Simulation summary

- LiBH4 (Ama2), element: Li: BSE on r2SCAN energy of the first Li K-edge peak below the conduction band minimum (BSE) 1.7 eV, linear dichroism at the Li 1s absorption edge 9.84 Mb